Calculated properties

1. W2V2S5Te3 (space group Pm): r2SCAN D(E) averaged from about 0.4 eV below to about 0.4 eV above E<sub>F</sub> 0.502 states/eV per atom
2. Sr<sub>2</sub>W<sub>3</sub>O<sub>8</sub> (space group C2/m): SCAN+rVV10 (remark: doubtful: a missing or small moment may come from starting with too little spin, or none) D(E) averaged from about 0.4 eV below to about 0.4 eV above E<sub>F</sub> 0.127 states/eV per atom
3. Ga<sub>5</sub>AlN<sub>3</sub>As<sub>3</sub> (space group P3m1), +2.4% biaxial strain in the (0001) plane: LAK D(E) averaged from about 0.4 eV below to about 0.4 eV above E<sub>F</sub> 0.079 states/eV per atom
4. Ti<sub>3</sub>TaCo<sub>4</sub>Al<sub>4</sub> (space group Pmm2): r2SCAN D(E) averaged from about 0.4 eV below to about 0.4 eV above E<sub>F</sub> 0.922 states/eV per atom